Simulation summary

trigonal Co2PtSi6 (#164) by SevenNet-0 (machine-learned potential) => volume 14.0 Å³/atom
tetragonal Mg2Mn2N (#123) by PBE => heat of formation -0.03 eV atom⁻¹